Task: estimate the HSE06-D3(BJ)//r2SCAN+rVV10 result for the reaction CdCl* + F* + SiCl4(g) → CdCl2* + SiFCl3(g) at a top Cd atom (originally bonded to 7 F) on CdF2(111) (1.50 nm² cell) (remark: not checked against measurements).
Answer: ligand-uptake reaction energy -1.30 eV

Task: estimate the ωB97M-V//r2SCAN+rVV10 result for the reaction Sc* + F* + H(Me2amd)(g) → Sc(Me2amd)* + HF(g) (Me2amd = N,N'-dimethylacetamidinate) at a top Sc atom (originally bonded to 6 F) on ScF$_3$(100) surface at a six-coordinate site (simulation cell with a 1.62 nm² cross-section parallel to the surface) (remark: not checked against measurements).
Answer: ligand-uptake reaction energy -0.25 eV